With B2GP-PLYP-D3(BJ)//ωB97X-D3(BJ), we obtain for the gas-phase dissociative ionization e⁻ + GeF(NH2) → Ge(NH2) + F⁺ + 2 e⁻ (remark: not checked against measurements) a minimum energy thermochemically required for the reaction at 0 K of 22.86 eV.
With DFT-r2SCAN, we obtain for Cu (Fm3̄m) (relaxed [111] tensile loading at a fixed hydrostatic pressure of −2 GPa, stress and strain measured from equilibrium at that pressure) a bond length d of the most stretched Cu–Cu pair at a tensile strain of 0% of 2.537 Å, a bond length d of the most stretched Cu–Cu pair at a tensile strain of 1% of 2.552 Å, a bond length d of the most stretched Cu–Cu pair at a tensile strain of 2.5% of 2.575 Å, a bond length d of the most stretched Cu–Cu pair at a tensile strain of 5% of 2.614 Å, a bond length d of the most stretched Cu–Cu pair at a tensile strain of 7.5% of 2.654 Å and a bond length d of the most stretched Cu–Cu pair at a tensile strain of 10% of 2.695 Å.
Calculations on the aqueous equilibrium [Cd(NH2OH)(H2O)5]²⁺ + NH2OH ⇌ [Cd(NH2OH)2(H2O)5]²⁺ (ligand, in any protonation state: hydroxylamine) with PBE0-D3(BJ)/SMD//B3LYP-D4 with no outer waters (remark: the same calculation in ωB97M-V/SMD missed its lab check; the method's mean absolute error on like measurements is 8.8 log units) yield a log10 of the complex formation constant at 25 °C of 0.3.
With DFT-r2SCAN, we obtain for interstitial Au in diamond cubic Si (Fd-3m) (net spin 0 μB at charge +1 and 1 μB at charge 0) (remark: one charge is never the lowest (negative U)) a total mass-weighted distortion ΔQ (+1/0) of 16.42 amu^½ Å and a max. atomic displacement, +1/0 of 1.14 Å.
Calculations on the gas-phase reaction SiH2(NHMe2) → SiH2 + HNMe2 with a collision-limit estimate on r²SCAN-D4//PBE0-D3(BJ) (remark: not checked against measurements) yield a log10(k∞,max/s⁻¹) at 200 °C of 1.3, a log10(k∞,max/s⁻¹) at 300 °C of 4.2 and a log10(k∞,max/s⁻¹) at 400 °C of 6.2.
With DFT-PBEsol, we obtain for La migration by the interstitial mechanism in CuAu-I ordered InGaAs2 (P-4m2) (an ordered alloy, path: the lowest for long-range travel within one plane, charge +3) (remark: a rival form or path lies close; not checked against measurements) a lowest principal component of the activation elastic dipole tensor, transition state minus the orientation average of the ground state (positive if the crystal expands) of -3.4 eV, an intermediate principal value of the saddle-point elastic dipole tensor relative to the orientation-averaged ground state (positive = expansive) of 0.0 eV and a maximum eigenvalue of the elastic dipole difference P_saddle − ⟨Pgs⟩, with ⟨ ⟩ the average over orientations (positive = expansive) of 4.3 eV.
Calculations on the electron-induced heterolysis TiF₃(NH₂) → TiF₃⁺ + NH₂⁻ in the gas phase with r²SCAN-D4//ωB97X-D3(BJ) (remark: not checked against measurements) yield a minimum energy thermochemically required for the reaction at 0 K of 12.18 eV.
Calculations on an unsupported (001) nanosheet comprising 6 cationic layers of orthorhombic Pbcn-HfO₂ (indices for (a, b, c) = (4.9, 5.7, 5.2) Å, 1 H₂O(ads) per 28 Å² on each side) with HSE06 on r²SCAN+rVV10 geometries (remark: not checked against measurements; sensitive to the arrangement of H) yield a size of the vacuum-level shift from one face to the other of 0.01 eV and a shift in bulk-based ionization potential from the bare-slab value (averaged over both surfaces) of -0.89 eV.
With rev-vdW-DF2, we obtain for cyclo[C(CH3)CH2CH2CH2CH2CH] adsorbed on Mo(110) (remark: this method missed its lab check on binding energies) a harmonic ΔG_ads at 200 °C, 10 Pa of -0.21 eV, a harmonic ΔG_ads at 300 °C, 10 Pa of 0.09 eV and a harmonic ΔG_ads at 400 °C, 10 Pa of 0.38 eV.
Calculations on the Y_Al defect in Al (Fm3̄m) with r²SCAN + defect scattering theory yield a specific residual resistivity (dilute limit) of 4.98 μΩ cm per at.%.
With r²SCAN-D4//ωB97X-D3(BJ), we obtain for the gas-phase ion-pair formation e⁻ + AgCp → Ag⁺ + Cp⁻ + e⁻ (remark: not checked against measurements) a minimum energy thermochemically required for the reaction at 0 K of 7.56 eV.
Calculations on Pt(MeCp)Me3 adsorbed on bare θ-TaN(0001), ending in Ta (coverage 1.12 per nm², reacted: split into PtC6H7 (on Ta) and 3 × CH3 (on Ta), 3 Pt-C bonds opened) with rev-vdW-DF2 (remark: the same calculation in r2SCAN+rVV10 missed its lab check; the surface is metastable, as it has a lower form; other products may be lower) yield an energy of reactive adsorption from the gas phase, negative for exothermic adsorption of -7.83 eV.
Calculations on the CHFBr + Cl⁻ channel of DEA to gaseous CHFClBr with PBE0-D3(BJ)//ωB97X-D3(BJ) (remark: not checked against measurements) yield a minimum energy thermochemically required for the reaction at 0 K of -0.14 eV.
Calculations on the electron-induced heterolytic dissociation Ru(CO)(N₂) → Ru(CO)⁻ + N₂⁺ in the gas phase with r²SCAN-D4//ωB97X-D3(BJ) (remark: not checked against measurements) yield a minimum energy thermochemically required for the reaction at 0 K of 15.45 eV.
Calculations on the reaction [C5H5N]H* + HfCl4 → [C5H5N]HfCl3* + HCl at a full inhibitor layer of pyridine (bound by pyridine + H* → C5H6N*; 1.4 per nm²) on amorphous TiO2 with 4.1 OH per nm² (1.46 nm² cell) with HSE06-D3(BJ)//r²SCAN+rVV10 (remark: not checked against measurements; a lower path may exist; an unconfirmed saddle; one patch of a glass that a learned potential made; the reference layer relaxed to a lower form) yield an apparent barrier (transition state vs. separated reactants) of -0.05 eV and a barrier height measured from the adsorbed state of 1.69 eV.
Calculations on In migration by the interstitial mechanism in MgO (Fm-3m) (path: the lowest for long-range travel, charge +1) with DFT-PBEsol (remark: a rival form or path lies close; not checked against measurements) yield a volume of migration, defined as +∂Em/∂p of 3.1 Å^3, a lowest slope of migration energy vs. tensile biaxial strain in the (001) plane among hop orientations of -278 meV/%, a biaxial strain sensitivity of the activation energy for migration, (001) plane, tension positive, signed maximum over orientations of 76 meV/%, a (∂Em/∂ε)_min over orientations, uniaxial stress along [110], tension positive of -170 meV/% and a highest change in migration barrier per unit tensile strain over all orientations, uniaxial stress along [110] of 36 meV/%.